First-principles data

compound & system & method & remark & result \\
\hline
the reaction SiH4* → SiH3* + H* on Si-terminated CoSi2(111) precovered with 4.0 (Cp) per nm² & 1.49 nm² cell & rev-vdW-DF2 & the layer has a lower arrangement that the search missed; the barrier may be too high, as the path starts above the reactants' lowest state; the saddle has no imaginary mode on a rigid slab; the layer rearranges into a higher form than its reference, and a lower one may exist; DFT didn't follow the whole path & Si-H distance in the transition state (breaking bond) 1.56 Å; net Bader charge on the adsorbate in the transition state 0.00 e; zero-point correction to the forward barrier -0.02 eV \\
reaction SiH3Cl* → SiH2Cl* + H* on Si-terminated PtSi(011) (axes b < a < c) precovered with 4.4 PF3 per nm² & slab area 1.58 × 10⁻¹⁴ cm² per cell & rev-vdW-DF2 & the layer has a lower arrangement that the search missed; counts from the reactant's rearranged layer; the search may have missed a lower arrangement of the layer & Si-H distance in the transition state (breaking bond) 1.63 Å; magnitude of the transition state's imaginary frequency (rigid slab) 102 cm-1; net Bader charge on the adsorbate in the transition state -0.08 e; zero-point correction to the forward barrier -0.04 eV \\